First-principles data

GGA-PBEsol predicts that randomly placed Al atoms on Sc sites in cubic ScAl [Pm-3m, #221] (12% of Sc sites, equivalent to 6.1 per 100 total lattice sites) (remark: many defects may have changed form on relaxing; a cell changed shape, which a film might not allow) has a r.m.s. atomic displacement √⟨u²⟩ relative to the lattice sites of 0.31 Å and a largest principal strain against the perfect crystal at equal volume (in any cell, uncertain by up to 2 points) of 8.0 %.
GGA-PBEsol predicts that randomly placed Mo atoms on Si sites in tetragonal molybdenum disilicide [I4/mmm, #139] (18% of Si sites, equivalent to 12.2 per 100 total lattice sites) (remark: a cell changed shape, which a film might not allow) has a r.m.s. atomic displacement √⟨u²⟩ relative to the lattice sites of 0.18 Å and a largest principal strain against the perfect crystal at equal volume (in any cell, uncertain by up to 2 points) of 3.3 %.
GGA-PBEsol predicts that randomly placed Zr vacancies in orthorhombic zirconium disilicide [Cmcm, #63] (9% of Zr sites, equivalent to 2.9 per 100 total lattice sites) has a r.m.s. atomic displacement √⟨u²⟩ relative to the lattice sites of 0.11 Å and a largest principal strain against the perfect crystal at equal volume (in any cell, uncertain by up to 2 points) of 0.6 %.
GGA-PBEsol gives randomly placed Cr atoms on Si sites in cubic trichromium silicide [Pm-3n, #223] (25% of Si sites, equivalent to 6.2 per 100 total lattice sites) a r.m.s. atomic displacement √⟨u²⟩ relative to the lattice sites of 0.01 Å and a largest principal strain against the perfect crystal at equal volume (in any cell, uncertain by up to 2 points) of 0.0 %.
GGA-PBEsol gives randomly placed P atoms on Ru sites in Ru [P63/mmc] (3.1 per 100 lattice sites) a r.m.s. atomic displacement √⟨u²⟩ relative to the lattice sites of 0.04 Å and a largest principal strain against the perfect crystal at equal volume (in any cell, uncertain by up to 2 points) of 0.2 %.
GGA-PBEsol gives randomly placed Mo vacancies in Mo3Al [Pm-3n] (6.2 per 100 lattice sites, or 8% of the Mo sites) a r.m.s. atomic displacement √⟨u²⟩ relative to the lattice sites of 0.07 Å and a largest principal strain against the perfect crystal at equal volume (in any cell, uncertain by up to 2 points) of 0.4 %.
GGA-PBEsol gives randomly placed W vacancies in tetragonal ditungsten nitride [I41/amd, #141] (9% of W sites, equivalent to 6.2 per 100 total lattice sites) a r.m.s. atomic displacement √⟨u²⟩ relative to the lattice sites of 0.09 Å and a largest principal strain against the perfect crystal at equal volume (in any cell, uncertain by up to 2 points) of 0.9 %.
GGA-PBEsol predicts that randomly placed interstitial N atoms in hexagonal cobalt [P63/mmc, #194] (c = 6.2/100 per lattice site, FM starting guess) has a r.m.s. atomic displacement √⟨u²⟩ relative to the lattice sites of 0.07 Å, a largest principal strain against the perfect crystal at equal volume (in any cell, uncertain by up to 2 points) of 0.1 % and an average number of Co neighbors per interstitial atom of 6.
GGA-PBEsol predicts that antisite disorder in RuSi [Pm-3m] (long-range order parameter 0.51, where 1 is ordered and 0 random) (remark: the lattice partly rebuilt itself on relaxing; a cell changed shape, which a film might not allow) has a r.m.s. atomic displacement √⟨u²⟩ relative to the lattice sites of 0.62 Å and a largest principal strain against the perfect crystal at equal volume (in any cell, uncertain by up to 2 points) of 4.5 %.
GGA-PBEsol predicts that randomly placed V atoms on Si sites in hexagonal vanadium disilicide [P6222, #180] (9% of Si sites, equivalent to 5.8 per 100 total lattice sites) has a r.m.s. atomic displacement √⟨u²⟩ relative to the lattice sites of 0.06 Å and a largest principal strain against the perfect crystal at equal volume (in any cell, uncertain by up to 2 points) of 0.8 %.
GGA-PBEsol gives randomly placed interstitial C atoms in hexagonal titanium [P63/mmc, #194] (12.0 for every 100 atomic sites of the perfect crystal) a r.m.s. atomic displacement √⟨u²⟩ relative to the lattice sites of 0.06 Å, a largest principal strain against the perfect crystal at equal volume (in any cell, uncertain by up to 2 points) of 0.8 % and an average number of Ti neighbors per interstitial atom of 6.
GGA-PBEsol predicts that randomly placed Si atoms on Hf sites in orthorhombic hafnium monosilicide [Pnma, #62] (12% of Hf sites, equivalent to 6.2 per 100 total lattice sites) (remark: many defects may have changed form on relaxing; not fully relaxed) has a r.m.s. atomic displacement √⟨u²⟩ relative to the lattice sites of 0.26 Å and a largest principal strain against the perfect crystal at equal volume (in any cell, uncertain by up to 2 points) of 0.8 %.